Simulation summary

cubic germanium telluride (110)/tetragonal InGaAs<sub>2</sub>(100) [zincblende (110)] heterojunction by r2SCAN+rVV10 with HSE06 band edges -> valence-band offset (GeTe minus InGaAs<sub>2</sub>) 0.605 eV, conduction-band offset (GeTe minus InGaAs<sub>2</sub>) 0.328 eV
film of cubic zinc telluride (110) on cubic lanthanum zirconate (110) by r2SCAN+rVV10 -> work of separation (WoS) 0.475 J/m^2, shortest nearest-neighbor distance across the interface 1.92 angstrom, interface dipole 1.32 eV
Pbcn Mo2C(101) on P42/nmc HfO2(101) by r2SCAN+rVV10 -> shortest nearest-neighbor distance across the interface 2.09 angstrom, interface dipole -0.364 eV
InSb/In0.4375Al0.5625As0.125Sb0.875 on InAs0.125Sb0.875(001) by HSE06+SOC -> conduction-band offset (In<sub>0.4375</sub>Al<sub>0.5625</sub>As<sub>0.125</sub>Sb<sub>0.875</sub> minus InSb) 0.397 eV, valence-band offset (InSb minus In<sub>0.4375</sub>Al<sub>0.5625</sub>As<sub>0.125</sub>Sb<sub>0.875</sub>) 0.171 eV, calculated E<sub>g</sub>(InSb) 0.104 eV, calculated E<sub>g</sub>(In<sub>0.4375</sub>Al<sub>0.5625</sub>As<sub>0.125</sub>Sb<sub>0.875</sub>) 0.672 eV